an As dangling bond (backed by three Ga) near the interface of HfO2 on GaAs(110), 1.2 Å into the GaAs from interface 2, the lower (110) face of GaAs against HfO2, total charge 0, reaction: As• + HF → As-F + H by r2SCAN+rVV10 (remark: one path at one site in one model; the dangling bond's spin starts on another atom; the released atom ends up bonded, not free; an end point may not be fully relaxed; the path dips below its start; the reactants have a lower arrangement; not checked against measurements) → energy of the initial state relative to the neutral dangling bond alone and HF in the gas 0.03 eV